Calculated properties

Q: What does HLE16 give for Al₂AsSb(010) surface (Pmc2₁, no. 26) (7.2 Å thick)?
A: The ionization energy is 5.98 eV.

Task: estimate the r²SCAN result for the (010) surface of Mg₂Cd₂HgS₅ (magnesium cadmium mercury sulfide) (Cm, no. 8) (4.1 Å thick).
Answer: ionization energy 6.42 eV

Task: estimate the r²SCAN+rVV10 result for the (110) surface of PbHfO₃ (lead hafnium oxide) (C2/m, no. 12) (7.5 Å thick).
Answer: ionization energy 5.45 eV

Task: estimate the r²SCAN result for the (11-20) surface of Cs₂PtF₆ (cesium platinum fluoride) (P-3m1, no. 164) (9.3 Å thick).
Answer: ionization energy 6.48 eV

Q: What does TASK give for TiGeO₄(100) surface (C2/m, no. 12) (14.0 Å thick)?
A: The ionization energy is 6.33 eV.

Q: What does HSE give for the (100) surface of LiFeO₃ (lithium iron oxide) (Pnna, no. 52) (9.5 Å thick) (remark: not the ground state)?
A: The ionization energy is 7.68 eV.

Q: What does GGA-PBEsol give for the (100) surface of LaYCrN₄ (lanthanum yttrium chromium nitride) (P2₁/m, no. 11) (10.5 Å thick)?
A: The ionization energy is 5.26 eV.

Q: What does r²SCAN give for scheelite-type ScVO₄(001) surface (7.9 Å thick)?
A: The ionization energy is 8.14 eV.

Task: estimate the r²SCAN+rVV10 result for a sheet of ZrTi2Sn2S10 (C2/m) (2 layers).
Answer: ionization energy 6.73 eV

Task: estimate the PBEsol+D3(BJ)+SOC result for the (100) surface of NaBaAgSnSe4 (I-4) (11.1 Å film).
Answer: ionization energy 5.42 eV

Q: What does SCAN+rVV10 give for the (010) surface of ScIn₂N₃ (scandium indium nitride) (Immm, no. 71) (9.3 Å thick)?
A: The ionization energy is 4.32 eV.

Q: What does r²SCAN give for a (11-20) surface slab of HgZn₂S₃ (mercury zinc sulfide) (around 8 Å in thickness, indices relative to the ordered structure's axes, outermost S exchanged for Se)?
A: The ionization energy is 6.02 eV.

Task: estimate the LDA result for Na₅BrI₄(100) surface (I4/mmm, no. 139) (9.0 Å thick).
Answer: ionization energy 5.85 eV

Q: What does r²SCAN give for the (010) surface of CsRbPdSe₂ (cesium rubidium palladium selenide) (Imm2, no. 44) (19.0 Å thick)?
A: The ionization energy is 4.01 eV.

Q: What does HSE give for the (110) surface of La2Ni2O5 (P42/m) (9.3 Å film)?
A: The ionization energy is 3.76 eV.

Task: estimate the PBEsol+D3 result for a (101) surface slab of BaCaAsF (around 8 Å in thickness, indices relative to the ordered structure's axes, outermost Ca exchanged for Pb).
Answer: ionization energy 3.62 eV

Q: What does MVS give for the (11-20) surface of CaHgO2 (R-3m) (7.1 Å film)?
A: The ionization energy is 5.09 eV.

Task: estimate the r²SCAN result for a (100) surface slab of Fr₂SnI₄ (francium tin iodide) (with a thickness of about 12 Å, orientation given in the ordered crystal's own axes).
Answer: ionization energy 4.66 eV

Task: estimate the optB88-vdW result for TlAsTe₂(11-20) surface (R3m, no. 160) (4.2 Å thick).
Answer: ionization energy 4.88 eV

Task: estimate the TASK result for a neutral S vacancy (site 5 of 5) in a sheet of WMo2S5Te (27-atom cell) (remark: doubtful).
Answer: ionization energy 5.04 eV

Task: estimate the r²SCAN+D3(BJ) result for CdZn₄S₃Te₂(010) surface (Imm2, no. 44) (8.1 Å thick).
Answer: ionization energy 5.09 eV

Task: estimate the v2-sregTM result for the (101) surface of BaPbCl₄ (barium lead chloride) (P4/mmm, no. 123) (12.2 Å thick).
Answer: ionization energy 7.12 eV

Task: estimate the r²SCAN+D3(BJ) result for a 2D sheet of HfTiSSe₃ (Pm, no. 6) (1L nanosheet).
Answer: ionization energy 5.67 eV

Q: What does HSE03 give for the (010) surface of CaLaCuTe₃ (calcium lanthanum copper telluride) (P2₁/m, no. 11) (6.4 Å thick)?
A: The ionization energy is 4.48 eV.